Calculated properties

Task: estimate the binary-encounter-Bethe (BEB) theory on G0W0 levels//ωB97X-D3(BJ) result for gaseous SnMe2(iPr) (name: isopropyldimethyltin) (remark: not checked against measurements).
Answer: Maxwellian-averaged ionization rate coefficient at an electron temperature of 2 eV 9.6e-16 m³/s, Maxwellian-averaged ionization rate coefficient at an electron temperature of 3 eV 6.1e-15 m³/s, Maxwellian-averaged ionization rate coefficient at an electron temperature of 5 eV 3.4e-14 m³/s and Maxwellian-averaged ionization rate coefficient at an electron temperature of 10 eV 1.6e-13 m³/s

Q: What does binary-encounter-Bethe (BEB) theory on G0W0 levels//ωB97X-D3(BJ) give for gaseous CoCl2(C2H4) (name: dichloro(ethylene)cobalt) (remark: not checked against measurements)?
A: The Maxwellian-averaged ionization rate coefficient at an electron temperature of 2 eV is 3e-16 m³/s, the Maxwellian-averaged ionization rate coefficient at an electron temperature of 3 eV is 2.7e-15 m³/s, the Maxwellian-averaged ionization rate coefficient at an electron temperature of 5 eV is 1.9e-14 m³/s and the Maxwellian-averaged ionization rate coefficient at an electron temperature of 10 eV is 9.9e-14 m³/s.

Q: What does binary-encounter-Bethe (BEB) theory on G0W0 levels//ωB97X-D3(BJ) give for gaseous Zn(SiH3) (name: (silyl)zinc) (remark: not checked against measurements)?
A: The Maxwellian-averaged ionization rate coefficient at an electron temperature of 2 eV is 7.9e-16 m³/s, the Maxwellian-averaged ionization rate coefficient at an electron temperature of 3 eV is 4.2e-15 m³/s, the Maxwellian-averaged ionization rate coefficient at an electron temperature of 5 eV is 2e-14 m³/s and the Maxwellian-averaged ionization rate coefficient at an electron temperature of 10 eV is 7.9e-14 m³/s.

Task: estimate the binary-encounter-Bethe (BEB) theory on G0W0 levels//ωB97X-D3(BJ) result for gaseous ClF3 (name: chlorine trifluoride) (remark: not checked against measurements).
Answer: Maxwellian-averaged ionization rate coefficient at an electron temperature of 2 eV 2.4e-17 m³/s, Maxwellian-averaged ionization rate coefficient at an electron temperature of 3 eV 3.6e-16 m³/s, Maxwellian-averaged ionization rate coefficient at an electron temperature of 5 eV 3.8e-15 m³/s and Maxwellian-averaged ionization rate coefficient at an electron temperature of 10 eV 2.9e-14 m³/s

Q: What does binary-encounter-Bethe (BEB) theory on G0W0 levels//ωB97X-D3(BJ) give for gaseous CH2SiH3 (name: silylmethyl radical) (remark: not checked against measurements)?
A: The Maxwellian-averaged ionization rate coefficient at an electron temperature of 2 eV is 1.7e-16 m³/s, the Maxwellian-averaged ionization rate coefficient at an electron temperature of 3 eV is 1.5e-15 m³/s, the Maxwellian-averaged ionization rate coefficient at an electron temperature of 5 eV is 1e-14 m³/s and the Maxwellian-averaged ionization rate coefficient at an electron temperature of 10 eV is 5.5e-14 m³/s.

Task: estimate the binary-encounter-Bethe (BEB) theory on G0W0 levels//ωB97X-D3(BJ) result for gaseous GaMe3(thf) (name: trimethyl(tetrahydrofuran)gallium) (remark: not checked against measurements).
Answer: Maxwellian-averaged ionization rate coefficient at an electron temperature of 2 eV 6.4e-16 m³/s, Maxwellian-averaged ionization rate coefficient at an electron temperature of 3 eV 5.1e-15 m³/s, Maxwellian-averaged ionization rate coefficient at an electron temperature of 5 eV 3.3e-14 m³/s and Maxwellian-averaged ionization rate coefficient at an electron temperature of 10 eV 1.8e-13 m³/s

Task: estimate the binary-encounter-Bethe (BEB) theory on G0W0 levels//ωB97X-D3(BJ) result for gaseous Nb(SH)2 (name: bis(sulfanyl)niobium) (remark: not checked against measurements).
Answer: Maxwellian-averaged ionization rate coefficient at an electron temperature of 2 eV 1.1e-15 m³/s, Maxwellian-averaged ionization rate coefficient at an electron temperature of 3 eV 6.7e-15 m³/s, Maxwellian-averaged ionization rate coefficient at an electron temperature of 5 eV 3.4e-14 m³/s and Maxwellian-averaged ionization rate coefficient at an electron temperature of 10 eV 1.4e-13 m³/s

Q: What does binary-encounter-Bethe (BEB) theory on G0W0 levels//ωB97X-D3(BJ) give for gaseous InBr3(SMe2) (name: tribromo(dimethyl sulfide)indium) (remark: not checked against measurements)?
A: The Maxwellian-averaged ionization rate coefficient at an electron temperature of 2 eV is 8.9e-16 m³/s, the Maxwellian-averaged ionization rate coefficient at an electron temperature of 3 eV is 7.1e-15 m³/s, the Maxwellian-averaged ionization rate coefficient at an electron temperature of 5 eV is 4.4e-14 m³/s and the Maxwellian-averaged ionization rate coefficient at an electron temperature of 10 eV is 2.1e-13 m³/s.

Task: estimate the binary-encounter-Bethe (BEB) theory on G0W0 levels//ωB97X-D3(BJ) result for gaseous LaBr2(NH2) (name: amidodibromolanthanum) (remark: not checked against measurements).
Answer: Maxwellian-averaged ionization rate coefficient at an electron temperature of 2 eV 8e-16 m³/s, Maxwellian-averaged ionization rate coefficient at an electron temperature of 3 eV 6e-15 m³/s, Maxwellian-averaged ionization rate coefficient at an electron temperature of 5 eV 3.4e-14 m³/s and Maxwellian-averaged ionization rate coefficient at an electron temperature of 10 eV 1.5e-13 m³/s

Q: What does binary-encounter-Bethe (BEB) theory on Hartree-Fock orbitals with an ωB97M-V threshold give for gaseous SF4Br (name: bromotetrafluorosulfur) (remark: not checked against measurements; a species has a lower, rearranged form)?
A: The Maxwellian-averaged ionization rate coefficient at an electron temperature of 2 eV is 6.7e-17 m³/s, the Maxwellian-averaged ionization rate coefficient at an electron temperature of 3 eV is 7.5e-16 m³/s, the Maxwellian-averaged ionization rate coefficient at an electron temperature of 5 eV is 6.6e-15 m³/s and the Maxwellian-averaged ionization rate coefficient at an electron temperature of 10 eV is 4.5e-14 m³/s.

Q: What does binary-encounter-Bethe (BEB) theory on G0W0 levels//ωB97X-D3(BJ) give for gaseous SiMe3(OiPr) (name: isopropoxytrimethylsilane) (remark: not checked against measurements)?
A: The Maxwellian-averaged ionization rate coefficient at an electron temperature of 2 eV is 3.7e-16 m³/s, the Maxwellian-averaged ionization rate coefficient at an electron temperature of 3 eV is 3.6e-15 m³/s, the Maxwellian-averaged ionization rate coefficient at an electron temperature of 5 eV is 2.7e-14 m³/s and the Maxwellian-averaged ionization rate coefficient at an electron temperature of 10 eV is 1.5e-13 m³/s.

Task: estimate the binary-encounter-Bethe (BEB) theory on G0W0 levels//ωB97X-D3(BJ) result for gaseous SbCl3(PMe3) (name: trichloro(trimethylphosphine)antimony) (remark: not checked against measurements).
Answer: Maxwellian-averaged ionization rate coefficient at an electron temperature of 2 eV 9.1e-16 m³/s, Maxwellian-averaged ionization rate coefficient at an electron temperature of 3 eV 7.2e-15 m³/s, Maxwellian-averaged ionization rate coefficient at an electron temperature of 5 eV 4.5e-14 m³/s and Maxwellian-averaged ionization rate coefficient at an electron temperature of 10 eV 2.2e-13 m³/s

Q: What does binary-encounter-Bethe (BEB) theory on G0W0 levels//ωB97X-D3(BJ) give for gaseous GaMe(NH2)2 (name: diamido(methyl)gallium) (remark: not checked against measurements)?
A: The Maxwellian-averaged ionization rate coefficient at an electron temperature of 2 eV is 3.8e-16 m³/s, the Maxwellian-averaged ionization rate coefficient at an electron temperature of 3 eV is 2.8e-15 m³/s, the Maxwellian-averaged ionization rate coefficient at an electron temperature of 5 eV is 1.7e-14 m³/s and the Maxwellian-averaged ionization rate coefficient at an electron temperature of 10 eV is 8.5e-14 m³/s.

Q: What does binary-encounter-Bethe (BEB) theory on G0W0 levels//ωB97X-D3(BJ) give for gaseous Fe(chd)(CO)3 (name: tricarbonyl(1,3-cyclohexadiene)iron) (remark: not checked against measurements)?
A: The Maxwellian-averaged ionization rate coefficient at an electron temperature of 2 eV is 8.4e-16 m³/s, the Maxwellian-averaged ionization rate coefficient at an electron temperature of 3 eV is 5.7e-15 m³/s, the Maxwellian-averaged ionization rate coefficient at an electron temperature of 5 eV is 3.5e-14 m³/s and the Maxwellian-averaged ionization rate coefficient at an electron temperature of 10 eV is 1.8e-13 m³/s.

Q: What does binary-encounter-Bethe (BEB) theory on G0W0 levels//ωB97X-D3(BJ) give for gaseous Mg(EtCp)(OH) (name: (ethylcyclopentadienyl)(hydroxo)magnesium) (remark: not checked against measurements)?
A: The Maxwellian-averaged ionization rate coefficient at an electron temperature of 2 eV is 8e-16 m³/s, the Maxwellian-averaged ionization rate coefficient at an electron temperature of 3 eV is 5.6e-15 m³/s, the Maxwellian-averaged ionization rate coefficient at an electron temperature of 5 eV is 3.3e-14 m³/s and the Maxwellian-averaged ionization rate coefficient at an electron temperature of 10 eV is 1.6e-13 m³/s.

Task: estimate the binary-encounter-Bethe (BEB) theory on G0W0 levels//ωB97X-D3(BJ) result for gaseous W(CO)2(NO) (name: dicarbonyl(nitrosyl)tungsten) (remark: not checked against measurements).
Answer: Maxwellian-averaged ionization rate coefficient at an electron temperature of 2 eV 1.1e-15 m³/s, Maxwellian-averaged ionization rate coefficient at an electron temperature of 3 eV 5.9e-15 m³/s, Maxwellian-averaged ionization rate coefficient at an electron temperature of 5 eV 2.8e-14 m³/s and Maxwellian-averaged ionization rate coefficient at an electron temperature of 10 eV 1.2e-13 m³/s